DFT results

compound	space group	system	theory	remark	surface energy [J/m²]
tetragonal LaY4Au5	P4/mmm, No. 123	(110) face, 5.0 Å thick film	PET-OMat-S (machine-learned potential)	-	0.78
V8N	P42/mnm	(100) surface, 8.6 Å film	DFT (PBEsol)	-	2.96
rhombohedral FePt2Ni2	R3m, No. 160	(11-20) face, 6.6 Å thick film	DFT (PBEsol)	-	2.36
K4OBr2	I4/mmm	(100) surface, 5.1 Å film	vdW-DF2	doubtful: it includes the strain energy of another functional's geometry	0.23